First-principles data

crystal  symmetry  system  method  remark  result
Mg2Zn2Se3Te  Cm  -  HSE06  -  crystal density 4.288 g/cm3; avg. NN distance rNN 2.539 angstrom; unit-cell parameter a 15.52 angstrom; b-axis length 4.199 angstrom; unit cell dimension c 7.297 angstrom; conventional unit cell angle β 117.7 °
Nb5V3Au4  P1  -  SevenNet-l3i5 (machine-learned potential)  doubtful: it relaxed to a cell whose proportions differ from the given one's by over 8%  ΔHf -0.1 eV atom⁻¹
ordered CdS0.8Se0.2  Cm  -  Stillinger-Weber (force field)  -  volume 25 Å³ per atom
Ag2Al3  P-3m1  -  PBEsol+SOC  -  density of states within about 0.2 eV of the Fermi energy 0.315 states/eV per atom
Zr3Mg  Pmmm  with the lattice vectors of Zr3Zn  PBEsol  doubtful  mean Fermi velocity ⟨vF⟩ 3.091 10⁵ m/s
NaLaSe2  P-3m1  -  PBEsol  -  elastic stiffness constant C13 11.81 GPa; elastic stiffness constant C33 59.11 GPa; elastic stiffness constant C44 10.31 GPa; Poisson's ratio from the Hill-averaged bulk and shear moduli 0.282; longitudinal acoustic velocity (polycrystalline average) 3.466 km s⁻¹; transverse acoustic velocity vT in polycrystalline form 1.909 km s⁻¹
LaYCu2Se4  P-3m1  -  LDA  -  volume 29 Å³ per atom
Ga2N  R-3m  -  PBEsol  -  density of states within about 0.2 eV of the Fermi energy 0.191 states/eV per atom
LaSc2Br3At6  Cm  -  LDA  -  ΔHf -1.5 eV atom⁻¹
Mg6AgGa  I4/mmm  -  optB86b-vdW  -  density of states within about 0.2 eV of the Fermi energy 0.349 states/eV per atom
ordered In0.5Ga0.5S  R3m  -  r2SCAN+D4  doubtful: it includes the strain energy of another functional's geometry  ΔHf -0.8 eV atom⁻¹
SnSi2Ge  Imm2  -  HSE06  -  theoretical energy gap 0.5 eV